According to r2SCAN+rVV10, CsCrPuS3 (space group Cmcm) has a closest Cr–S contact distance of 2.36 angstrom, a closest Pu–S contact distance of 2.76 angstrom and a closest Cs–S contact distance of 3.55 angstrom.
According to r2SCAN, BaSrMgGa (space group F-43m) has a closest Ba–Ga contact distance of 3.56 angstrom, a closest Ba–Mg contact distance of 3.56 angstrom and a closest Sr–Mg contact distance of 3.56 angstrom.
According to r2SCAN, YSc2Pd2 (space group P4/mbm) has a closest Sc–Pd contact distance of 2.87 angstrom and a closest Y–Pd contact distance of 2.94 angstrom.
At the r2SCAN level, Ba$_3$LaRuIrO$_9$ (space group P6$_3$mc) shows a closest Ru–O contact distance of 1.91 angstrom, a closest Ir–O contact distance of 1.95 angstrom, a closest La–O contact distance of 2.30 angstrom and a closest Ba–O contact distance of 2.80 angstrom.